DFT results

When Zn2Sr2As3 (C2/m) is calculated with Boltzmann equation in the hybrid HSE06, the share of the lattice thermal conductivity that is tunnelling between modes at 300 K by the Boltzmann equation in HSE06 is 10.73 %, the ratio of the best direction's lattice thermal conductivity to the worst's at 300 K by the Boltzmann equation in HSE06 is 1.70, the lattice thermal conductivity in its worst direction at 300 K by the Boltzmann equation in HSE06 is 1.63 W/(m K), the mean width of the phonons, as a share of their frequency, in HSE06 at 300 K is 2.1 % and the mean lattice thermal conductivity at 300 K by the Boltzmann equation in HSE06 is 2.09 W/(m K).
When Zn3K2O4 (C2/c) is calculated with Boltzmann equation in the hybrid HSE06, the share of the lattice thermal conductivity that is tunnelling between modes at 300 K by the Boltzmann equation in HSE06 is 15.15 %, the ratio of the best direction's lattice thermal conductivity to the worst's at 300 K by the Boltzmann equation in HSE06 is 1.68, the lattice thermal conductivity in its worst direction at 300 K by the Boltzmann equation in HSE06 is 1.99 W/(m K), the mean width of the phonons, as a share of their frequency, at 300 K by the Boltzmann equation in HSE06 is 2.89 %, the mean lattice thermal conductivity at 300 K by the Boltzmann equation in HSE06 is 2.49 W/(m K) and the mean lattice thermal conductivity in HSE06 at 300 K in grains of 20 nm is 1.54 W/(m K).
We ran Boltzmann equation in the hybrid HSE06 on Zr3O3N2 (Cmcm) and found that its share of the lattice thermal conductivity that is tunnelling between modes at 300 K by the Boltzmann equation in HSE06 is 2.79 %, its ratio of the best direction's lattice thermal conductivity to the worst's at 300 K by the Boltzmann equation in HSE06 is 1.41, its lattice thermal conductivity in its worst direction at 300 K by the Boltzmann equation in HSE06 is 12.77 W/(m K), its mean width of the phonons, as a share of their frequency, at 300 K by the Boltzmann equation in HSE06 is 1.59 % and its mean lattice thermal conductivity in HSE06 at 300 K is 15.7 W/(m K).
We ran Boltzmann equation in the hybrid HSE06 on Tm2PtN2 (I4/mmm) and found that its share of the lattice thermal conductivity that is tunnelling between modes at 300 K by the Boltzmann equation in HSE06 is 0.98 % and its mean width of the phonons, as a share of their frequency, at 300 K by the Boltzmann equation in HSE06 is 1.11 %.
When sigma-nickel(II) pyrophosphate (P21/c) is calculated with Boltzmann equation in the hybrid HSE06, the share of the lattice thermal conductivity that is tunnelling between modes at 300 K by the Boltzmann equation in HSE06 is 17.03 % and the mean width of the phonons, as a share of their frequency, at 300 K by the Boltzmann equation in HSE06 is 3.64 %.
When AgLaO2 (R-3m) is calculated with Boltzmann equation in the hybrid HSE06, the share of the lattice thermal conductivity that is tunnelling between modes at 300 K by the Boltzmann equation in HSE06 is 0.81 %, the ratio of the best direction's lattice thermal conductivity to the worst's at 300 K by the Boltzmann equation in HSE06 is 1.65, the lattice thermal conductivity in its worst direction at 300 K by the Boltzmann equation in HSE06 is 11.25 W/(m K), the mean width of the phonons, as a share of their frequency, in HSE06 at 300 K is 2.3 % and the mean lattice thermal conductivity in HSE06 at 300 K is 13.69 W/(m K).
When CuPt-ordered GaAlAs2 (R3m) is calculated with Boltzmann equation in the hybrid HSE06, the share of the lattice thermal conductivity that is tunnelling between modes at 300 K by the Boltzmann equation in HSE06 is 0.18 %, the ratio of the best direction's lattice thermal conductivity to the worst's at 300 K by the Boltzmann equation in HSE06 is 1.17, the lattice thermal conductivity in its worst direction at 300 K by the Boltzmann equation in HSE06 is 39.23 W/(m K), the mean width of the phonons, as a share of their frequency, at 300 K by the Boltzmann equation in HSE06 is 0.32 %, the mean lattice thermal conductivity at 300 K by the Boltzmann equation in HSE06 is 43.80 W/(m K) and the mean lattice thermal conductivity in HSE06 at 300 K in grains of 20 nm is 6.67 W/(m K). Experiment gives Al0.5Ga0.5As (alloy, F-43m) a thermal conductivity of 11 W/(m K) (alloy).
We ran Boltzmann equation in the hybrid HSE06 on GaAs (gallium arsenide) and found that its share of the lattice thermal conductivity that is tunnelling between modes at 300 K by the Boltzmann equation in HSE06 is 0.28 %, its ratio of the best direction's lattice thermal conductivity to the worst's at 300 K by the Boltzmann equation in HSE06 is 1.00, its lattice thermal conductivity in its worst direction at 300 K by the Boltzmann equation in HSE06 is 45.05 W/(m K), its mean width of the phonons, as a share of their frequency, at 300 K by the Boltzmann equation in HSE06 is 0.48 % and its mean lattice thermal conductivity in HSE06 at 300 K is 45.05 W/(m K). As measured, it has a thermal conductivity of 46 W/(m K) (typical value).
When ZnMg2O3 (P-3m1) is calculated with Boltzmann equation in the hybrid HSE06, the share of the lattice thermal conductivity that is tunnelling between modes at 300 K by the Boltzmann equation in HSE06 is 4.00 %, the ratio of the best direction's lattice thermal conductivity to the worst's at 300 K by the Boltzmann equation in HSE06 is 1.57, the lattice thermal conductivity in its worst direction at 300 K by the Boltzmann equation in HSE06 is 8.75 W/(m K), the mean width of the phonons, as a share of their frequency, at 300 K by the Boltzmann equation in HSE06 is 2.00 % and the mean lattice thermal conductivity in HSE06 at 300 K is 12.08 W/(m K).
We ran Boltzmann equation in the hybrid HSE06 on Mg2CdZnO4 (I-42m) and found that its share of the lattice thermal conductivity that is tunnelling between modes at 300 K by the Boltzmann equation in HSE06 is 1.00 %, its ratio of the best direction's lattice thermal conductivity to the worst's at 300 K by the Boltzmann equation in HSE06 is 1.68, its lattice thermal conductivity in its worst direction at 300 K by the Boltzmann equation in HSE06 is 16.63 W/(m K), its mean width of the phonons, as a share of their frequency, at 300 K by the Boltzmann equation in HSE06 is 0.90 % and its mean lattice thermal conductivity in HSE06 at 300 K is 24.2 W/(m K).
We ran Boltzmann equation in the hybrid HSE06 on 8H-ZnS (P63mc) and found that its share of the lattice thermal conductivity that is tunnelling between modes at 300 K by the Boltzmann equation in HSE06 is 1.35 %, its ratio of the best direction's lattice thermal conductivity to the worst's at 300 K by the Boltzmann equation in HSE06 is 1.35, its lattice thermal conductivity in its worst direction at 300 K by the Boltzmann equation in HSE06 is 23.27 W/(m K), its mean width of the phonons, as a share of their frequency, at 300 K by the Boltzmann equation in HSE06 is 1.93 %, its mean lattice thermal conductivity at 300 K by the Boltzmann equation in HSE06 is 28.72 W/(m K) and its mean lattice thermal conductivity in HSE06 at 300 K in grains of 20 nm is 3.77 W/(m K). Measurements on ZnS (F-43m) find a thermal conductivity of 27 W/(m K) (m-ZnS grade).
We ran Boltzmann equation in the hybrid HSE06 on BeCu2GeTe4 (I-4) and found that its share of the lattice thermal conductivity that is tunnelling between modes at 300 K by the Boltzmann equation in HSE06 is 0.69 %, its ratio of the lattice thermal conductivity in HSE06 at 300 K in the best direction to that in the worst is 1.01, its lattice thermal conductivity in HSE06 at 300 K in the worst direction is 9.81 W/(m K), its mean width of the phonons, as a share of their frequency, in HSE06 at 300 K is 1.1 % and its mean lattice thermal conductivity at 300 K by the Boltzmann equation in HSE06 is 9.84 W/(m K).